First-principles data

an isolated pair of neutral Be and Ca atoms, lowest electronic state found by scalar-relativistic r2SCAN → highest occupied orbital energy (0.7 Å apart) -4.37 eV, highest occupied orbital energy (0.8 Å apart) -4.27 eV, highest occupied orbital energy (0.9 Å apart) -4.07 eV, highest occupied orbital energy (1 Å apart) -3.91 eV, highest occupied orbital energy (1.1 Å apart) -3.80 eV, highest occupied orbital energy (1.2 Å apart) -3.74 eV
isolated slab with 6 metal-atom layers built from bulk ferroelectric Pca21 ZrO2 in the (001) orientation, polar c axis, in-plane lattice parameters relaxed, as-cut surface areas, clean surfaces, faces labeled by the as-cut polarization by PBEsol on r2SCAN+rVV10 geometries (remark: not checked against measurements) → energy of the crystal that it was cut from relative to the bulk monoclinic (P21/c) phase 52.3 meV per cation
amorphous InGaZnO4 (cooled at 3 K/ps), Ga atom (with a share of the trapped electrons; neighbours O at 1.84, 1.86 and 1.92 Å; nearest metal In at 2.63 Å; 1.71 Å from the defect) at an O vacancy holding one H (charge -1; as H on metal; the missing O was bonded to 2 In, 1 Ga and 1 Zn; nearest metals Zn at 1.7 Å, Ga at 1.7 Å, In at 2.0 Å, In at 2.3 Å and Zn at 3.2 Å) by r2SCAN ΔSCF (remark: not checked against measurements; a learned potential made the glass; it may ionize in a larger cell; metals trap two of the electrons, and in HSE06 such forms are almost never as stable as charge +1; without the cell's charged background, about 0.2 eV higher per unit of positive charge) → core-level Ga 2p binding-energy shift (relative to its element's mean in the defect-free film) -0.51 eV
monoclinic HfO2 (P21/c), fluorine interstitial complexed with an aluminum-on-hafnium substitution (F_i–Al_Hf), charge -1, spin 1/2, about C1 symmetry, nucleus: F with 3 Hf at 2.12 to 2.66 Å and 3 O at 2.36 to 2.42 Å, part of the defect, 2.36 Å from the atom with the most spin by PBEsol on HSE06 geometries (remark: this charge is never the stable one) → net spin on the atom (in its Voronoi cell) 0.002 electrons
a-In-Zn-O (cation ratio In:Zn = 1:1), Zn atom (bonded to 4 O; 3.13 Å from the defect) at an O vacancy (charge +2; the missing O was bonded to 2 In and 1 Zn; nearest metals In at 2.1 Å, Zn at 2.2 Å, In at 2.3 Å, Zn at 2.9 Å and In at 2.9 Å) by r2SCAN meta-GGA (remark: not checked against measurements; a learned potential made the glass; without the cell's charged background, about 0.2 eV higher per unit of positive charge; with the core hole its sign may differ) → initial-state Zn 1s binding-energy shift (relative to its element's mean in the defect-free film) 0.32 eV, initial-state Zn 1s binding-energy shift (relative to the same atom without the defect) 0.14 eV
the gas-phase reaction GeMe2F2 → GeMeF2 + Me by CCSD(T)//PBE0-D3(BJ) → bond dissociation enthalpy at 298 K 351.3 kJ/mol
α-quartz SiO2 (P3221), Sn on Si's site next to interstitial H, charge 0, spin 1/2, about C1 symmetry, nucleus: H with 1 O at 0.97 Å, part of the defect, 2.72 Å from the atom with the most spin by DD-PBE0 on HSE06 geometries → isotropic ¹H hyperfine coupling a 0.24 MHz, axial ¹H hyperfine coupling b (A∥ = a + 2b) 1.64 MHz, net spin on the atom (in its Voronoi cell) 0.001 electrons
NH2/NH-terminated β-Si3N4(0001) (6.0 NH2/nm², 6.0 NH/nm²), etch step (*N)2(*NH)SiCl + HF(g) → (*N)2SiClF···*NH2 (HF adding across the Si-N back bond (to *NH)), 1.50 nm² supercell by r2SCAN+rVV10 → highest occupied level of the slab (before the step, relative to vacuum) -4.51 eV, lowest unoccupied level of the slab (before the step, relative to vacuum) -0.60 eV, change in the cell's outward dipole (at the transition state, from the surface before the step) -0.08 e Å
a-In–Ga–Zn–O with cation ratio In:Ga:Zn = 2:1:3, In atom (bonded to 6 O at 2.10 to 2.61 Å), undefected host, quenched structure no. 1 by r2SCAN with semicore states (remark: such values missed their lab check, which had only other elements; a learned potential made the glass; the sign means little, as η is near 1) → quadrupole coupling C_Q of ¹¹⁵In -156 MHz
RuAl (Pm-3m), random distribution of F on the Ru sublattice, defect-to-lattice-site ratio 2.8:100, corresponding to 6% of the ruthenium positions by LDA on PBEsol geometries (remark: many defects may have changed form on relaxing) → density of states at the Fermi level 0.77 states/(eV atom)
otherwise hydrogen-covered silicon (001)-(2×1) surface with SB steps in the rebonded configuration, reaction BCl3(g) → BCl2* + Cl* (dissociative adsorption) at two neighbouring rebonded atoms at a step's foot (bare Si and bare Si), surface cell area 4.73 nm² by r2SCAN+rVV10 (remark: not checked against measurements) → reaction energy (from the separated reactants to the product) -2.62 eV
rhombohedral LiNbO3 (R3c), hydrogen-on-oxygen substitution (HO), atoms exchanged with reservoirs of the pure elements by rev-vdW-DF2 with HSE06 band edges (remark: not checked against measurements) → formation energy with Fermi level in mid gap 2.21 eV, most stable charge with Fermi level in mid gap 3 e
adsorbate-free Ir (111) facet, O atom (in CHO; bonded to C, and to Ir of the surface) of reacted HCHO (split into CHO (on Ir) and H (on Ir)), surface coverage 0.98 nm⁻² by PBEsol ΔSCF on r2SCAN+rVV10 geometries (remark: not checked against measurements; other products may be lower) → core-level O 1s binding-energy shift (relative to O bonded to C in gaseous HCHO, after adding the adsorbate-free surface's work function) -2.80 eV
bare (110) face of tungsten, reaction Mo(CO)6 → Mo(CO)5* + CO* at a full inhibitor layer of thiophene (bound by thiophene → C4H4S*; 2.7 per nm²), less one molecule per cell,, 1.48 nm² periodic slab, gas held at 10 Pa by transition-state theory on rev-vdW-DF2//r2SCAN+rVV10 (remark: not checked against measurements; an upper limit; with estimated vibrations) → log10 of the reaction probability per collision (250 °C) 0.0
gaseous tricarbonyl(methylcyclopentadienyl)manganese (Mn(MeCp)(CO)3), O atom (bonded to C; one of 3 alike), isolated molecule by HSE06 ΔSCF on r2SCAN+rVV10 geometries (remark: its lab check passed, but lacked some of these elements) → core-level O 1s binding energy (from the vacuum level, calibrated to one measured line) 538.85 eV, core-level O 1s binding-energy shift (relative to O bonded to 2 H in gaseous H2O) -1.05 eV
pristine (110) facet of rutile-phase SnO2, etch step CH3F(g) → CH3 (on 1 O) + F (on 1 Sn) (CH3F breaking its C-F bond), 1.29 nm² supercell by r2SCAN+rVV10 (remark: sensitive to the slab's thickness; charges from the smooth valence density) → Bader charge of the reacting Sn atom at the transition state 2.60 e, Bader charge of the reacting O atom at the transition state -1.16 e, Bader charge of the reacting C atom at the transition state -0.01 e, Bader charge of the reacting F atom at the transition state -0.69 e